Computed values

Within HISS, the F_O defect in amorphous InGaZnO4 with a low mass density of 4.75 g cm⁻³ (at an O site originally bonded to Zn at 1.95 Å, Zn at 2.00 Å, Zn at 2.05 Å, In at 2.06 Å) (remark: a learned potential made the glass; not checked against measurements; one site in one model) is found to have an O-vacancy filling reaction energy vs. ½F2 (q_empty = 0, q_filled = +1, EF at CBM, favorable below zero) of -4.46 eV and an O-vacancy filling reaction energy vs. ½F2 (q_empty = +2, q_filled = +1, EF at CBM, favorable below zero) of -5.45 eV. Within transition-state theory on r²SCAN+rVV10, the reaction Ru(cymene)(chd) → Ru(cymene)* + chd (with further changes of bonds; Ru(cymene)(chd) = (1,3-cyclohexadiene)(p-cymene)ruthenium) on amorphous SiO2 surface with an OH density of 4.1 nm⁻² (1.45 nm² cell, gas at 10 Pa) (remark: this method missed its lab check on sticking probabilities; a lower path may exist; one patch of a glass that a learned potential made; other bonds change too; the products lie above the transition state; the saddle may be that of another motion; the slab has a lower form; with estimated vibrations) is found to have an Arrhenius activation energy referenced to the adsorbed state at 250 °C of 1.69 eV, a log₁₀ of the Arrhenius prefactor for the surface reaction starting from the adsorbed state, in s⁻¹, at 250 °C of 12.0, a log10[k(250 °C)/s⁻¹] for the adsorbed precursor state reacting of -4.3 and a log10 of the reaction probability at 250 °C of -13.0. the reaction Ru(C6H6)(tmm)* + O* → Ru(C6H6)* + CH2C(CH2)CH2O* on Ru(0001) (tmm: trimethylenemethane) was studied in RPBE//rev-vdW-DF2 (remark: only an estimate, as no saddle converged), where its activation energy relative to the separately adsorbed reactants equals 0.41 eV.